Calculated properties

| formula | symmetry | system | theory | remark | result |
|---|---|---|---|---|---|
| diamond cubic silicon | - | pair made of manganese at an interstitial site and substitutional boron, charge +1, spin 5/2, about C3v symmetry, nucleus: Si with 4 Si at 2.36 to 2.42 Å and 1 Mn at 2.82 Å, 2.82 Å from the atom with the most spin, mean of 3 alike | DD-PBE0 on HSE06 geometries | - | Voronoi spin population of the atom 0.046 electrons |
| Zn-O cleavage step in wet etching of In, Ga, Zn or Sn oxide (e.g. IGZO or ITO) with aqueous H3PO4 (cluster model Zn(OH)(H2O)2-OIn(OH)2(H2O)) | - | 3 additional explicit water molecules, 1 M etchant, alternative to the lowest pathway found, incoming group binds to the metal first | ωB97M-V/C-PCM//B3LYP-D4 | this method missed its lab check; the metal has fewer neighbors than in many solids, so may react far more easily than its film; the metal may hold too few waters; ωB97M-V's barriers on metals are below measured ones; forms with a further bridge, which can be much lower, were left out | Gibbs free energy barrier at 25 °C (largest rise from the reactants or any preceding minimum) 36.4 kJ mol⁻¹ |
| amorphous Al2O3 (7.2 F nm⁻²) | - | reaction Al(HCOO)3* → Al vacancy + Al(HCOO)3(g) at a top Al atom (originally bonded to 2 O and 2 F), A = 1.11 nm² per surface cell | rev-vdW-DF2//r2SCAN+rVV10 | not checked against measurements; one patch of a glass that a learned potential made; the surface is metastable, as it has a lower form | desorption energy of the volatile etch product 3.06 eV |
| short-circuited Pt(001)/PbZr0.5Ti0.5O3(001)/Pt(001) capacitor with a tetragonal P4mm film | - | 17 cation planes thick, ending in (Zr,Ti)O2, ordered alloy, fcc Pt strained to fit the film, abrupt single-domain model, planes counted from the interface that the polarization points away from | r2SCAN+rVV10 | not checked against measurements | mean net Bader charge on the cations of cation layer 7 2.46 e; mean net Bader charge on the cations of cation layer 8 1.40 e; mean net Bader charge on the cations of cation layer 9 2.46 e; mean net Bader charge on the cations of cation layer 10 1.40 e; mean net Bader charge on the cations of cation layer 11 2.46 e; mean net Bader charge on the cations of cation layer 12 1.40 e |
| reaction NH* → H* + N* on Ni/Si-terminated NiSi(010) (axes b < a < c) | - | - | harmonic transition-state theory on rev-vdW-DF2 | this method missed its lab check on barriers | log10 of the rate constant of the forward reaction in s⁻¹ at 200 °C 0.3; log10 of the rate constant of the forward reaction in s⁻¹ at 300 °C 2.6; log10 of the rate constant of the forward reaction in s⁻¹ at 400 °C 4.2; log10 k_b (s⁻¹ per site, unit coverages) at 300 °C 3.1 |
| CHCF2* dissociation to CCF2* + H* at the (111) surface of iridium | - | - | r2SCAN+rVV10//rev-vdW-DF2 | not checked against measurements | reaction energy relative to isolated adsorbed species, without coadsorbate interactions -0.29 eV |
| a-HfO2 slab with 6.7 surface OH per nm² | - | tetrakis(tert-butoxo)hafnium adsorbed, slab cell with a surface area of 2.39 nm² | r2SCAN+rVV10 | not checked against measurements; one patch of a glass that a learned potential made | ΔE_ads for the molecularly adsorbed state (negative = stable) -2.50 eV |
| reaction (EtCp)* → cyclo[C(CHCH3)CHCHCHCH]* + H* on Si-terminated IrSi(011) (axes b < a < c) | - | - | RPBE//rev-vdW-DF2 | - | reaction barrier measured from the adsorbed reactant 0.76 eV |
| 5-layer stack of WSe2 in AbA BaB CbC BcB CbC stacking | - | stacking notation starts at the bottom, capitals mark anions | HSE06 on r2SCAN+rVV10 geometries | not checked against measurements | CBM energy at 0.53 of the distance from Γ to K, referenced to the top-surface vacuum level -3.614 eV; wavefunction weight on layer 1 from the bottom at the conduction band edge E_c 5 %; wavefunction weight on layer 2 from the bottom at the conduction band edge E_c 15 %; wavefunction weight on layer 3 from the bottom at the conduction band edge E_c 33 %; wavefunction weight on layer 4 from the bottom at the conduction band edge E_c 34 %; wavefunction weight on layer 5 from the bottom at the conduction band edge E_c 14 % |
| the reactant complex of the gas-phase ligand exchange TaI5 + AlH3 → TaHI4 + AlH2I | - | singlet | ωB97X-D3(BJ) | - | aluminum–iodine distance for the bond that the reaction forms 2.77 Å; Mayer bond order for the aluminum–iodine bond established in the course of the reaction 0.43 |
| SiC | F-43m | slip by 1/2[1-10] on (111), in the shuffle set, with 2×10²⁰ free electrons per cm³ | HSE06 on r2SCAN geometries | not checked against measurements | unstable stacking fault energy γ_usf with in-plane relaxation also allowed 3826 mJ/m² |
| CoSi2 | Fm-3m | fluorite-type structure, in shear on (001) along [110], other stresses relaxed | DFT (r2SCAN) | not checked against measurements; the structure may change to another form before the highest stress; in r2SCAN an instability sets in before the peak | engineering shear strain at peak shear stress 38.5 % |
| removal of NH2 from gaseous YH2(NH2) to leave YH2 | - | - | CCSD(T)//ωB97X-D3(BJ) | not checked against measurements | bond cleavage energy at 0 K 4.42 eV |
| H at an interstitial site in amorphous In-Ga-Zn oxide (In:Ga:Zn = 2:3:1 at. ratio) | - | mean of the samples | DFT (r2SCAN) | a learned potential made the glass; not checked against measurements; the RPA puts such levels lower in energy | energy below the CB edge at which the formation energies of the most stable +1 site and the most stable -1 site cross (hydride only for charge -1) -0.96 eV |
| hexagonal HfMo2 | P6_3/mmc, hexagonal | r2SCAN-relaxed structure | r2SCAN with spin–orbit coupling | - | ρ₀λ product along a (constant mean free path approximation) 14.3 ×10⁻¹⁶ Ω m²; ρ₀λ product along c (constant mean free path approximation) 17.6 ×10⁻¹⁶ Ω m²; resistivity scaling figure of merit ρλ (constant-λ approximation, from orientation-averaged σ) 15.2 ×10⁻¹⁶ Ω m² |
| ZrO2 in the amorphous state | - | reaction Zr-O + NH3 → Zr-NH2 + H-O of one molecule with one Zr-O bond, local geometry of one bond selected for a low transition state: length 2.03 Å, Zr–O–Zr angles involving it 106° and 110°, 7 O nearest neighbours at the attacked Zr, 3 Zr at the leaving O | transition-state theory on r2SCAN+rVV10 | not checked against measurements; a learned potential made the glass; other bonds change too; the search is unsure in glasses with a metal; the attacked bond doesn't fully break; no tunnelling or back reaction | log10 of the reaction rate per bond in s⁻¹ at 400 °C, in equilibrium with the gas at 1 bar 2.9; log10 of the reaction rate per bond in s⁻¹ at 900 °C, in equilibrium with the gas at 1 bar 3.7 |